First-principles data

When RuTiK2O6 (Fm-3m) is calculated with SevenNet-0 (machine-learned potential) (remark: without LO-TO splitting), the highest zone-center phonon is 807 cm⁻¹. We ran DFT-PBEsol on Al5N4As (I-4m2) (remark: without LO-TO splitting) and found that its highest zone-center phonon is 725 cm⁻¹. When Zn2Mg2S3Te (Amm2) (uniaxial [010] strain of -3.6%, laterally clamped) is calculated with DFT (r2SCAN) (remark: without LO-TO splitting), the highest zone-center phonon is 410 cm⁻¹. We ran PET-MAD-S 1.6+D3(BJ) (machine-learned potential) on Sc2H2IBr3 (P3m1) (remark: without LO-TO splitting) and found that its highest zone-center phonon is 998 cm⁻¹. We ran DFT (r2SCAN) on CaO2 (C2/c) (-3% biaxial strain in the (001) plane) (remark: without LO-TO splitting) and found that its highest zone-center phonon is 912 cm⁻¹. We ran MACE-MPA-0 (machine-learned potential) on NiMoZrSi3 (Amm2) (lattice fixed to that of ZrHfNiSi3) (remark: without LO-TO splitting) and found that its highest zone-center phonon is 314 cm⁻¹. When Ni9FeMn2 (P-3m1) is calculated with DFT-PBEsol (remark: without LO-TO splitting), the highest zone-center phonon is 301 cm⁻¹. When ZnHg3CdSe5 (Imm2) (under 2 GPa pressure) is calculated with PET-OMAD-S (machine-learned potential) (remark: without LO-TO splitting), the highest zone-center phonon is 212 cm⁻¹.